tetragonal (P42/nmc) ZrO2 with Ni on 6.25% of the cation sites and compensating vacancies on 3.12% of the O sites, stress-free, one quasi-random Zr30Ni2O62 cell
functional: r2SCAN
remark: the same calculation in r2SCAN+rVV10 missed its lab check
mean static permittivity (at fixed strain): 40.3
lowest principal static permittivity (at fixed strain): 20.1
middle principal static permittivity (at fixed strain): 44.3
highest principal static permittivity (at fixed strain): 56.7

amorphous SiO2 of low density, one Kr atom, at one cell's lowest site, centred 3.53 Å from the nearest atom of the undisturbed glass, closest contact Kr to O 3.54 Å, at rest
functional: r²SCAN+rVV10
remark: the glass is a bond-switching model
harmonic wavenumber of the guest with the glass held still (highest mode): 40 cm-1
harmonic wavenumber of the guest with the glass held still (2nd highest mode): 30 cm-1
harmonic wavenumber of the guest with the glass held still (3rd highest mode): 20 cm-1

ZnInGaO₄ (R3m, rhombohedral), Si-on-Zn substitution, ordered structure, charge state +2, phonon-carrier scattering neglected, directionally averaged
functional: HSE06 (partly with r²SCAN force constants) + T-matrix and Boltzmann transport
remark: the same calculation in r2SCAN missed its lab check on dopants that give free carriers; the defect's scattering is probably a little low; the real, disordered material conducts heat much less well
threshold defect concentration (lowering the lattice thermal conductivity at 300 K by 10%): 1.5e+19 cm⁻³
threshold defect concentration (lowering the lattice thermal conductivity at 300 K by 50%): 3.6e+20 cm⁻³

monoclinic HfO2 (P21/c), interstitial Au, net spin 0 μB at charge +3 and 1 μB at charge +2
functional: r²SCAN + one-dimensional multiphonon theory with HSE06 coupling
remark: one charge is never the lowest (negative U); the host also self-traps holes; the repulsion is overstated; such values missed their lab check badly, and real capture can be far faster
direct multiphonon capture cross-section at 300 K (hole capture at charge +2): 3.4e-21 cm²